At the HSE12 level, Cu8Si(100) in I4/mmm (7.5 Å film) (remark: doubtful: it includes the strain energy of another functional's geometry) shows a surface energy per unit area of 1.46 J/m2.

According to vdW-DF2, ScZrIn(10-10) in P63/mmc (8.6 Å film) (remark: doubtful: it includes the strain energy of another functional's geometry) has a surface energy per unit area of 1.08 J/m2.